{"formula": "Ca3LaAs3", "sg": "R3c", "xc": "G0W0@r2SCAN (with r2SCAN's spin-orbit coupling added)", "calculated least direct gap by G0W0 with spin-orbit coupling [eV]": 1.71, "calculated excess of the least direct gap over the band gap by G0W0 with spin-orbit coupling [eV]": 0.62}
{"formula": "TlSe-type InSe2Tl", "xc": "G0W0@r2SCAN (with r2SCAN's spin-orbit coupling added)", "calculated least direct gap by G0W0 with spin-orbit coupling [eV]": 1.32, "calculated excess of the least direct gap over the band gap by G0W0 with spin-orbit coupling [eV]": 0.00}
{"formula": "Bi2O3", "sg": "No. 43", "xc": "G0W0@r2SCAN (with r2SCAN's spin-orbit coupling added)", "calculated least direct gap by G0W0 with spin-orbit coupling [eV]": 3.19, "calculated excess of the least direct gap over the band gap by G0W0 with spin-orbit coupling [eV]": 0.15}
{"formula": "Sb2Se2S", "sg": "Pnma", "xc": "G0W0@r2SCAN (with r2SCAN's spin-orbit coupling added)", "calculated least direct gap by G0W0 with spin-orbit coupling [eV]": 1.56, "calculated excess of the least direct gap over the band gap by G0W0 with spin-orbit coupling [eV]": 0.05}